DFT results

crystal & case & method & result \\
\hline
gaseous CFI2⁻ & singlet, anion of: fluorodiiodomethyl radical & ωB97X-D3(BJ) & distance between C and F 1.353 Å; centre-to-ligand C–I distance 2.336 Å; F–C–I interatomic angle 102 deg; θ(I–C–I) 102 deg \\
gaseous CFI3 & name: fluorotriiodomethane & ωB97X-D3(BJ) & distance between C and F 1.353 Å; centre-to-ligand C–I distance 2.124 Å; smallest angle between C–F and C–I bonds at the same C atom 108 deg; largest F–C–I bond angle 109 deg; smallest angle subtended at carbon by two bonded iodine atoms 110 deg; maximum I-C-I angle 111 deg \\
gaseous CHF3 & - & PBE0-D3(BJ) & r(C–F) 1.33 Å; r(C–H) 1.09 Å \\
gaseous CH2F2 & - & PBE0-D3(BJ) & r(C–F) 1.35 Å; r(C–H) 1.09 Å \\